Calculated properties

## α-cristobalite SiO2(101) with 4.9 single silanols per nm², band of the scissor of CH2 bonded to C and Zn (one mode per cell) at the reacting site after the step Hf-O-H* + ZnEt2 → Hf-O-ZnEt* + C2H6 (earlier: HfCl4 binds at O-H and loses Cl as HCl, then H2O replaces the grafted group's Cl with OH, releasing HCl (three times)), 1.6 nm² cell
rev-vdW-DF2 results
remark: such values missed their lab check in r2SCAN+rVV10; the product may have lower forms
harmonic wavenumber: 1401 cm⁻¹